Calculated properties

Within r2SCAN, CaRh2GeP (I4mm) is found to have a density of states within about 0.4 eV of the Fermi level of 0.471 states/eV per atom.

Within HSE06, a thin film exposing the (11-20) face of RhLa2 (approximately 8 Å thick, with Y on the outermost La sites) is found to have a work function of 3.29 eV.

A neutral V_Pd center (site 3 of 4) in tetragonal GaPd9Ta2 (P4/mmm, no. 123) (pure-element reservoirs, 24-atom supercell) was studied in SOGGA (remark: doubtful: it includes the strain energy of another functional's geometry), where its formation energy equals 2.77 eV.

Within BEEF-vdW, a Se_P center in cubic NpP (Fm-3m, no. 225) (x_Se = 6.25%) is found to have a density of states within about 0.4 eV of the Fermi level of 2.453 states/eV per atom, a spin polarisation near the Fermi level of 87.28 %, a net spin moment of the cell of 61.16 μB and a largest spin moment on one atom of 3.676 μB.

Ni substituting for In in InNbO4 (P2/c) (1 in 4) was studied in vdW-DF2, where its net spin moment of the cell equals 0.999 μB and its largest spin moment on one atom equals 0.846 μB.

A Nb_Zr center in orthorhombic Al3Au2IrZrHf2 (Amm2, no. 38) (substitution level 1/4) was studied in optB86b-vdW, where its density of states within about 0.4 eV of the Fermi level equals 0.545 states/eV per atom.

trigonal Ga2Pd2LaBa (P-3m1, no. 164) was studied in MACE-MPA-0 (machine-learned potential), where its lowest optical phonon at the zone centre (negative if imaginary) equals 61.59 cm⁻¹.

Within PBEsol, Y2Pd6Si (R-3m) is found to have a volume of 17.1 Å³ per atom.

Within rVV10, a S_I center in trigonal Bi2Se2ClI (P3m1, no. 156) (substitution level 1/4) is found to have a net spin moment of the cell of 0.999 μB and a largest spin moment on one atom of 0.288 μB.

Within PBEsol+DMFT, monoclinic CoBa2N2 (C2/m, no. 12) is found to have a largest lasting moment of a d shell in the paramagnet of 0.906 μB, a largest instantaneous moment of a d shell of 1.637 μB and a mass enhancement of the quasiparticles of 2.683.

Within r2SCAN, Pb4SnSeTe4 (R-3m) is found to have a formation energy of -0.49 eV per atom.

The (110) surface plane of cubic MoO2 (Fm-3m, no. 225) (film thickness 8.7 Å) was studied in PBEsol (remark: doubtful: two programs disagree under PBEsol), where its net magnetic moment equals 0.66 μB per atom.